DFT results

- clean (110) surface of RuAl, Al atom (bonded to H and N, and to 2 Ru of the surface) of intact adsorbed AlH3(NMe3), areal coverage of 1.00 per square nanometer: r²SCAN ΔSCF on r²SCAN+rVV10 geometries (remark: its lab check passed, but had no case like this; partly dissociated, with a bond stretched by over 18%) binding energy offset of the aluminum 2p3/2 photoemission peak from the substrate's own peak 1.15 eV, initial-state Al 2p3/2 chemical shift referenced to the substrate signal 0.76 eV, Al 2p3/2 final-state shift vs. the substrate line 0.39 eV
- the reaction Ir(cyclo[CCHCHCHCH])(C2H4)2* → Ir(C2H4)2* + cyclo[CCHCHCHCH]* on Al/Ir-terminated IrAl(110): harmonic transition-state theory on RPBE//rev-vdW-DF2 decadic logarithm of the forward rate coefficient in s⁻¹ at 200 °C 8.0, decadic logarithm of the forward rate coefficient in s⁻¹ at 300 °C 9.0, decadic logarithm of the forward rate coefficient in s⁻¹ at 400 °C 9.8, log10 kb (s⁻¹ per site, unit coverages) at 300 °C 7.4
- aqueous conversion of [Zr(C2H4NO2)(OH)3(H2O)] (distorted octahedral, singlet, ligand bound by 1 amine N and 1 carboxyl O) to [Zr(C2H4NO2)(OH)3(H2O)2] (capped octahedral, singlet, ligand bound by 1 amine N and 1 carboxyl O), balanced by liquid water; ligand, in any protonation state: glycinate: PBE0-D3(BJ)/SMD//B3LYP-D4 with no outer waters (remark: not checked against measurements) ΔG° at 25 °C 18.2 kJ mol⁻¹
- an adlayer of MoCp on Mo(111), 1.2 nm² cell: r²SCAN+rVV10//rev-vdW-DF2 (remark: not checked against measurements) average formation energy per adsorbate at a coverage of 0.8 nm⁻², relative to bulk Mo and gas-phase CH4 and H2 3.80 eV, average formation energy per adsorbate at a coverage of 1.7 nm⁻², relative to bulk Mo and gas-phase CH4 and H2 3.89 eV, average formation energy per adsorbate at a coverage of 2.5 nm⁻², relative to bulk Mo and gas-phase CH4 and H2 4.04 eV, average formation energy per adsorbate at a coverage of 3.3 nm⁻², relative to bulk Mo and gas-phase CH4 and H2 4.06 eV
- regular indium–oxygen bond near the interface of amorphous SiO2 deposited on amorphous InGaZnO4 (model 2), 0.4 Å into the amorphous SiO2 from interface 1, total charge 0, reaction: In-O + HF → In-F + H-O: r²SCAN+rVV10 + transition-state theory with a kT/h prefactor (remark: one path at one site in one model; the bonds that change differ from those named; not checked against measurements) base-10 logarithm of the zero-point-corrected forward rate in s⁻¹ at 125 °C -2.6, base-10 logarithm of the zero-point-corrected forward rate in s⁻¹ at 400 °C 4.0
- H2O* + Cl* → HCl* + OH* on Si-terminated RhSi(011) (MnP-type, b < a < c): optB88-vdW//rev-vdW-DF2 (remark: the same calculation in rev-vdW-DF2 missed its lab check; a lower minimum lies just before the saddle) Ea relative to separately adsorbed reactants 0.42 eV
- gaseous PtMe3⁺, singlet, cation of: trimethylplatinum: ωB97X-D3(BJ) net Hirshfeld charge on the Pt atom 0.65 e, Hirshfeld partial charge on each Me ligand 0.12 e
- non-crystalline Si3N4 functionalized with NH2 at 4.3 groups/nm² and NH at 4.3 groups/nm², reacted CF3COOH (split into C2F3O2 (on Si) and H (on N)), areal coverage of 0.86 per square nanometer: r²SCAN on r²SCAN+rVV10 geometries (remark: one small patch, and a learned potential made the glass; the surface is metastable, as it has a lower form; other products may be lower) vacuum level (VL) shift due to the adsorbate, referenced to the adsorbate-free surface 0.69 eV